a-SiO<sub>2</sub> (4.1 OH/nm²), band of the O-H stretch of hydrogen-bonded OH bonded to Hf and Si (one mode per cell) at the reacting site after the step O-H* + (O)2Hf(NEtMe)2* → (O)3Hf(NEtMe)* + HNEtMe (earlier: Hf(NEtMe)4 binds at O-H and loses NEtMe as HNEtMe, then the grafted group loses NEtMe as HNEtMe to another O-H), 1.5 nm² supercell / rev-vdW-DF2 (remark: not checked against measurements; one small patch, and a learned potential made the glass; the product may have lower forms) / IR intensity per cell from the dynamic dipole normal to the surface 0.2 km/mol
bare Mo(110), band of the up-and-down vibration of H bonded to three Mo (mixed with the in-plane vibration of H bonded to three Mo; one mode per cell) at the reacting site before the step C5H5* + H* → CpH (earlier: CpH dissociates at a bond to H), 1.1 nm² cell / r2SCAN+rVV10 (remark: not checked against measurements) / IR intensity per cell from the dynamic dipole normal to the surface 0.9 km/mol